Calculated properties

formula & symmetry & case & method & remark & isotropic HFCC of ²⁹Si [MHz] & ²⁹Si dipolar hyperfine coupling T (A∥ = a_iso + 2T) [MHz] \\
\hline
4H-SiC & P6_3mc & vacancy-N pair (VSi–NC), 4H polytype, charge 0, spin 3/2, on the hexagonal site of C and the quasi-cubic site of Si, about Cs symmetry, nucleus: Si with 4 C at 1.84 to 1.89 Å, 1.84 Å from the atom with the most spin, mean of 3 alike & DD-PBE0 on HSE06 geometries & a state with opposed spins is lower; not HSE06's ground state; the isotropic part lacks core polarization & 10.0 & 0.11 \\
diamond cubic Si & Fd-3m & H-Fe pair (H_i–Fe_i), charge +1, spin 1, about Cs symmetry, nucleus: Si with 1 H at 1.64 Å, 4 Si at 2.36 to 2.55 Å and 1 Fe at 2.44 Å, 2.44 Å from the atom with the most spin & PBEsol on HSE06 geometries & the isotropic part lacks core polarization & 15.1 & -2.19 \\
β-Si3N4 & P63/m & C on N's site next to P on Si's site, charge +1, spin 1/2, on the N site with 3 Si at a mean 1.73 Å, about Cs symmetry, nucleus: Si with 3 N at 1.72 to 1.73 Å and 1 C at 1.84 Å, 1.84 Å from the atom with the most spin, mean of 2 alike & DD-PBE0 on HSE06 geometries & the isotropic part lacks core polarization & 33.4 & 0.93 \\
alpha-quartz SiO2 & P3_221 & vacancy-P pair (VSi–PSi), charge 0, spin 1/2, about C1 symmetry, nucleus: Si with 4 O at 1.60 to 1.62 Å, 3.59 Å from the atom with the most spin & HSE & the isotropic part lacks core polarization & -0.17 & -0.30 \\